At the WC level, ordered Zn<sub>0.6</sub>Cd<sub>0.4</sub>S<sub>0.8</sub>Se<sub>0.2</sub> (P1) (remark: doubtful: it includes the strain energy of another functional's geometry) shows a mixing enthalpy with respect to I-4 Cd<sub>5</sub>S<sub>4</sub>Se and I-4 Zn<sub>5</sub>S<sub>4</sub>Se of 7.498 meV per atom.